{"compound": "Hf1 O4 Zr1", "space_group": "Pc, no. 7", "system": "N_{i} defect, polar orthorhombic phase, Hf and Zr in alternate (001) planes, charge +1, C1 symmetry", "method": "PBEsol at r2SCAN's lattice", "bond length N-O (the shortest at the defect) [Å]": 1.403}
{"compound": "Ir(111), with a quarter layer of O in fcc hollows (2×2)", "system": "N atom (bonded to O of the surface) of reacted NF3 (split into NO (with O from the slab, with no bond to the surface) and 3 × F (on Ir)), coverage 0.98 per nm²", "method": "r2SCAN+rVV10", "remark": "other products may be lower", "bond length N-O (to the surface) [Å]": 1.10, "height above the adsorbate-free surface's top heavy atom [Å]": 2.1}
{"compound": "bixbyite In2O3", "space_group": "Ia-3, no. 206", "system": "N_{O}-Si_{In} complex, charge +3, C1 symmetry", "method": "PBEsol at r2SCAN's lattice", "bond length N-O (at the defect) [Å]": 1.354, "mean distance from Si to 2 O neighbours (for the defect's Si) [Å]": 1.742}
{"compound": "alpha-Al2O3", "space_group": "R-3c, no. 167", "system": "N_{i} defect, charge 0, C1 symmetry", "method": "PBEsol at r2SCAN's lattice", "bond length N-O (at the defect) [Å]": 1.334}
{"compound": "monoclinic HfO2", "system": "Ti_{Hf}-N_{i} complex, charge -1, at a 3-fold site of O, C1 symmetry", "method": "PBEsol at r2SCAN's lattice", "remark": "the structure may be metastable in r2SCAN", "bond length N-O (at the defect) [Å]": 1.445}